Calculated properties

Formula; Case; Method; Remark; Initial-state ΔBE(O 1s) vs. the O mean in the defect-free film [eV]; ΔEB(O 1s, initial state) with respect to the same site in the defect-free cell [eV]
amorphous InGaZnO4 of low density (4.75 g/cm³); "O atom (bonded to 1 In and 2 Zn; 1.84 Å from the defect) at interstitial H (charge +1; as a hydroxyl; nearest metals Zn at 2.5 Å, Ga at 2.6 Å, Zn at 2.6 Å, In at 2.6 Å and In at 2.8 Å)"; DFT-r2SCAN; "not checked against measurements; a learned potential made the glass; without the cell's charged background, about 0.2 eV higher per unit of positive charge; with the core hole its sign may differ"; 0.36; 0.54
amorphous In-Ga oxide (In:Ga = 1:2); "O atom (bonded to 3 Ga; 3.22 Å from the defect) at an O vacancy holding two H (charge +2; as one H on metal and a hydroxyl; the missing O was bonded to 4 Ga; nearest metals Ga at 1.8 Å, Ga at 2.0 Å, Ga at 2.2 Å, Ga at 2.2 Å and Ga at 3.3 Å)"; DFT-r2SCAN; "not checked against measurements; a learned potential made the glass; without the cell's charged background, about 0.2 eV higher per unit of positive charge; with the core hole its sign may differ"; 0.37; 0.12
amorphous form of Ga₂O₃; "O atom (bonded to 3 Ga; 3.06 Å from the defect) at an O vacancy (charge 0; the missing O was bonded to 3 Ga; nearest metals Ga at 1.4 Å, Ga at 1.6 Å, Ga at 2.1 Å, Ga at 3.0 Å and Ga at 3.4 Å)"; DFT-r2SCAN; "not checked against measurements; a learned potential made the glass; with the core hole its sign may differ"; 0.40; -0.35
amorphous indium gallium zinc oxide with an atomic ratio of In:Ga:Zn = 4:2:3; "O atom (bonded to 1 In, 2 Ga and 1 Zn; to 1 In, 1 Ga and 1 Zn without the defect; 2.51 Å from the defect) at interstitial H (charge -1; as a hydroxyl; nearest metals Zn at 2.5 Å, In at 2.7 Å, In at 2.7 Å, In at 2.9 Å and Ga at 3.1 Å)"; DFT-r2SCAN; "not checked against measurements; a learned potential made the glass; it may ionize in a larger cell; metals trap two of the electrons, and in HSE06 such forms are almost never as stable as charge +1; without the cell's charged background, about 0.2 eV higher per unit of positive charge; with the core hole its sign may differ"; 0.19; 0.15
amorphous In-Zn mixed oxide with a molar In-to-Zn ratio of 5:1; "O atom (neighbours In at 2.12 Å (which has 4 O), In at 2.14 Å (5 O), In at 2.29 Å (6 O), In at 2.36 Å (6 O); 2.42 Å from the defect) at an O vacancy holding two H (charge 0; as two H on metals; the missing O was bonded to 3 In; nearest metals In at 2.0 Å, In at 2.1 Å, In at 2.3 Å, In at 2.8 Å and In at 3.3 Å)"; DFT-r2SCAN; "not checked against measurements; a learned potential made the glass; with the core hole its sign may differ"; 0.44; -0.18
amorphous In-Zn mixed oxide with a molar In-to-Zn ratio of 1:3; "O atom (bonded to 4 In; 3.55 Å from the defect) at interstitial H (charge +1; as a hydroxyl; nearest metals Zn at 2.1 Å, Zn at 2.4 Å, In at 2.6 Å, In at 2.7 Å and Zn at 2.7 Å)"; DFT-r2SCAN; "not checked against measurements; a learned potential made the glass; includes a lasting rearrangement of the glass; without the cell's charged background, about 0.2 eV higher per unit of positive charge; with the core hole its sign may differ"; -0.04; -0.12
amorphous indium gallium zinc oxide with an atomic ratio of In:Ga:Zn = 1:3:6; "O atom (bonded to 1 Ga and 3 Zn; 2.92 Å from the defect) at interstitial H (charge +1; as a hydroxyl; nearest metals Zn at 2.5 Å, Zn at 2.7 Å, In at 2.7 Å, Zn at 2.7 Å and Ga at 2.8 Å)"; DFT-r2SCAN; "not checked against measurements; a learned potential made the glass; includes a lasting rearrangement of the glass; without the cell's charged background, about 0.2 eV higher per unit of positive charge; with the core hole its sign may differ"; 0.08; 0.13
amorphous indium gallium zinc oxide with an atomic ratio of In:Ga:Zn = 5:1:3; "O atom (of a hydroxyl; neighbours In at 2.18 Å (which has 6 O), In at 2.20 Å (5 O), Zn at 2.33 Å (5 O); H at 0.983 Å; 0.98 Å from the defect) at interstitial H (charge +1; as a hydroxyl; nearest metals In at 2.5 Å, In at 2.7 Å, Zn at 2.8 Å, In at 2.9 Å and In at 3.0 Å)"; DFT-r2SCAN; "not checked against measurements; a learned potential made the glass; without the cell's charged background, about 0.2 eV higher per unit of positive charge; with the core hole its sign may differ"; 1.08; 1.15
amorphous In-Ga-Zn oxide (In:Ga:Zn = 1:3:2); "O atom (bonded to 2 In and 1 Ga; 3.19 Å from the defect) at an O vacancy (charge 0; the missing O was bonded to 1 In, 1 Ga and 1 Zn; nearest metals Zn at 1.5 Å, Ga at 1.6 Å, In at 2.5 Å, Ga at 3.1 Å and Ga at 3.1 Å)"; DFT-r2SCAN; "not checked against measurements; a learned potential made the glass; with the core hole its sign may differ"; -0.54; -0.06
amorphous indium gallium zinc oxide with an atomic ratio of In:Ga:Zn = 2:1:2; "O atom (bonded to 1 In, 1 Ga and 1 Zn; 2.83 Å from the defect) at an O vacancy holding one H (charge -1; as H on metal; the missing O was bonded to 2 In, 1 Ga and 1 Zn; nearest metals Zn at 1.9 Å, In at 2.0 Å, In at 2.5 Å, Ga at 2.6 Å and Zn at 3.2 Å)"; DFT-r2SCAN; "not checked against measurements; a learned potential made the glass; metals trap two of the electrons, and in HSE06 such forms are almost never as stable as charge +1; without the cell's charged background, about 0.2 eV higher per unit of positive charge; with the core hole its sign may differ"; -0.08; 0.26
amorphous indium gallium zinc oxide with an atomic ratio of In:Ga:Zn = 1:1:4; "O atom (bonded to 1 In and 3 Zn; 3.99 Å from the defect) at an O vacancy (charge +2; the missing O was bonded to 1 In, 1 Ga and 1 Zn; nearest metals Ga at 1.9 Å, In at 2.1 Å, Zn at 2.3 Å, Zn at 3.2 Å and Zn at 3.3 Å)"; DFT-r2SCAN; "not checked against measurements; a learned potential made the glass; includes a lasting rearrangement of the glass; without the cell's charged background, about 0.2 eV higher per unit of positive charge; with the core hole its sign may differ"; 0.00; 0.22
amorphous indium gallium zinc oxide with an atomic ratio of In:Ga:Zn = 3:1:2; "O atom (bonded to 2 In and 1 Ga; 3.79 Å from the defect) at an O vacancy holding two H (charge 0; as two H on metals; the missing O was bonded to 2 In and 1 Ga; nearest metals Ga at 1.8 Å, In at 2.1 Å, In at 2.4 Å, Ga at 3.4 Å and Zn at 3.5 Å)"; DFT-r2SCAN; "not checked against measurements; a learned potential made the glass; with the core hole its sign may differ"; -0.18; -0.06